| Formula | Space group | System | Theory | Result | observed |
|---|---|---|---|---|---|
| PbTi2ZrO6 | R32 | - | DFT-PBE | density 6.709 g/cm³; mean distance to the nearest neighbour 2.049 Å; lattice constant a 5.618 Å; lattice constant c 13.31 Å; mean distance from the Zr site to its 3 nearest neighbours 2.053 Å | - |
| CaCo2O4 | No. 227 | - | DFT (LDA) | density 5.175 g/cm³; mean distance to the nearest neighbour 1.935 Å; lattice constant a 8.290 Å; shortest distance from Co to another atom 1.905 Å | - |
| MgNi2O4 | No. 227 | AFM stacking of FM (001) layers | DFT-PBEsol | density 4.985 g/cm³; mean distance to the nearest neighbour 1.914 Å | - |
| Mg5S4Te | No. 87 | - | DFT-PBEsol | density 3.285 g/cm³; mean distance to the nearest neighbour 2.538 Å; lattice constant a 8.423 Å; lattice constant c 5.377 Å; mean distance from the Mg site to its 6 nearest neighbours 2.676 Å | - |
| GeNi4Si3 | No. 146 | - | DFT-PBEsol | density 7.045 g/cm³; mean distance to the nearest neighbour 2.360 Å; lattice constant a 6.363 Å; lattice constant c 7.899 Å; mean distance from the Ni site to its 13 nearest neighbours 2.588 Å | - |
| Sr2TiSnO6 | Fm-3m | +1% biaxial strain in the (001) plane | DFT-PBEsol | density 5.684 g/cm³; mean distance to the nearest neighbour 2.131 Å; shortest distance from Ti to its first shell of neighbours 1.928 Å; longest distance from Ti to its first shell of neighbours 1.962 Å; strain normal to the (001) plane -0.582 % | - |
| AgCoGa2 | No. 38 | - | DFT-PBE | density 7.438 g/cm³; mean distance to the nearest neighbour 2.489 Å; lattice constant a 3.965 Å; lattice constant b 2.711 Å; lattice constant c 12.72 Å; mean distance from the Ga site to its 2 nearest neighbours 2.424 Å | - |
| MoTaTe4 | No. 10 | - | r²SCAN+rVV10 | density 8.160 g/cm³; mean distance to the nearest neighbour 2.753 Å; lattice constant a 6.276 Å; lattice constant b 3.620 Å; lattice constant c 7.052 Å; β of the conventional cell 90.03 ° | - |
| delta-NW | - | - | DFT-PBEsol | density 16.33 g/cm³; mean distance to the nearest neighbour 2.182 Å; lattice constant a 2.841 Å; lattice constant c 2.877 Å; shortest distance from W to another atom 2.182 Å | density = 15940 kg/m³, or 15.94 g/cm³ (hexagonal), a = 2.893, c = 2.826 Å (hexagonal, WC type (Bh), possibly oxygen-containing) |
| Pt2Si | Pnma | - | DFT-PBEsol | density 16.01 g/cm³; mean distance to the nearest neighbour 2.362 Å; lattice constant a 6.426 Å; lattice constant b 3.643 Å; lattice constant c 7.415 Å; mean distance from the Pt site to its 13 nearest neighbours 2.843 Å | Pt2Si (α, ZrH2 type, I4/mmm): density = 15.196 g/cm³ (at 34 at.% Si, X-ray density) |
| PtS8Sn3 | No. 164 | - | rVV10 | density 4.990 g/cm³; mean distance to the nearest neighbour 2.575 Å; lattice constant a 3.709 Å; lattice constant c 22.56 Å; mean distance from the S site to its 3 nearest neighbours 2.575 Å | - |
| MgO | Fm-3m | - | DFT-PBEsol | density 3.571 g/cm³; mean distance to the nearest neighbour 2.108 Å; lattice constant a 4.216 Å; shortest distance from Mg to another atom 2.108 Å | density = 3.58 g/cm³ (magnesia), a = 4.2 Å (periclase, fully sintered) |
| As2B5Sb3 | No. 44 | - | DFT (r2SCAN) | density 5.792 g/cm³; mean distance to the nearest neighbour 2.142 Å; lattice constant a 3.588 Å; lattice constant b 17.98 Å; lattice constant c 5.060 Å; mean distance from the Sb site to its 4 nearest neighbours 2.252 Å | - |
| Mn2Ni9Pt | No. 123 | - | DFT-PBEsol | density 10.37 g/cm³; mean distance to the nearest neighbour 2.483 Å; lattice constant a 3.541 Å; lattice constant c 10.64 Å; mean distance from the Mn site to its 12 nearest neighbours 2.489 Å | - |
| Sn | No. 148 | - | DFT (r2SCAN) | density 6.261 g/cm³; mean distance to the nearest neighbour 2.868 Å; lattice constant a 11.38 Å; lattice constant c 6.735 Å; shortest distance from Sn to another atom 2.868 Å | Sn (white tin, I41/amd): density = 7.29 g/cm³ (288 K) |
| BP | No. 194 | - | rev-vdW-DF2 | density 2.169 g/cm³; mean distance to the nearest neighbour 1.856 Å; lattice constant a 3.215 Å; lattice constant c 7.148 Å; mean distance from the P site to its 3 nearest neighbours 1.856 Å | BP (cubic, F-43m): density = 2.97 g/cm³ |
| Zn2SSe | R3m | - | DFT-PBEsol | density 4.827 g/cm³; mean distance to the nearest neighbour 2.350 Å; lattice constant a 3.888 Å; lattice constant c 19.07 Å; shortest distance from Zn to another atom 2.317 Å | - |
| C4Hf3PY2 | No. 160 | - | DFT-PBEsol | density 9.075 g/cm³; mean distance to the nearest neighbour 2.365 Å; lattice constant a 3.386 Å; lattice constant c 43.80 Å; mean distance from the Y site to its first shell of neighbours 2.474 Å | - |
| HfN7Ti4V2 | No. 160 | - | DFT-PBE | density 7.002 g/cm³; mean distance to the nearest neighbour 2.114 Å; lattice constant a 3.015 Å; lattice constant c 51.50 Å; mean distance from the Hf site to its 6 nearest neighbours 2.217 Å | - |
| NbO6Sr2Ti | No. 123 | - | DFT-PBE | density 5.322 g/cm³; mean distance to the nearest neighbour 2.149 Å; lattice constant a 4.007 Å; lattice constant c 8.006 Å; mean distance from the Nb site to its 6 nearest neighbours 2.006 Å | - |
| Fe7MnPt8 | No. 65 | - | DFT-PBEsol | density 15.45 g/cm³; mean distance to the nearest neighbour 2.647 Å; lattice constant a 10.80 Å; lattice constant b 14.83 Å; lattice constant c 2.692 Å; mean distance from the Mn site to its 12 nearest neighbours 2.687 Å | - |
| S4SnW | No. 156 | - | rev-vdW-DF2 | density 5.811 g/cm³; mean distance to the nearest neighbour 2.500 Å; lattice constant a 3.471 Å; lattice constant c 11.80 Å; mean distance from the W site to its 6 nearest neighbours 2.464 Å | - |
| AlGa2P2Sb | No. 8 | - | DFT-PBE | density 4.112 g/cm³; mean distance to the nearest neighbour 2.429 Å; lattice constant a 13.44 Å; lattice constant b 4.053 Å; lattice constant c 5.736 Å; β of the conventional cell 115.1 ° | - |
| Sr2TaSnO6 | P4/mmm | - | DFT (LDA) | density 7.157 g/cm³; mean distance to the nearest neighbour 2.169 Å; lattice constant a 5.737 Å; lattice constant c 4.024 Å; mean distance from the Ta site to its 6 nearest neighbours 1.996 Å | - |